r²SCAN+rVV10//rev-vdW-DF2 predicts that the step Co(CH3N(CH2)CH2CH2N(CH3)CH3)* → Co* + CH3N(CH2)CH2CH2N(CH3)CH3* on the (100) face of CoSi, Co/Si-terminated (remark: the same calculation in rev-vdW-DF2 missed its lab check; the energy of spin polarization is rev-vdW-DF2's; may be too high, as its change with spin is borrowed; DFT didn't follow the whole path; the slab's lower magnetic state isn't used) has a reaction barrier measured from the adsorbed reactant of 2.39 eV.
rev-vdW-DF2 gives CHCCHC* → 2 CHC* on Ru(10-15) (remark: this method missed its lab check) a reaction barrier measured from the adsorbed reactant of 0.98 eV.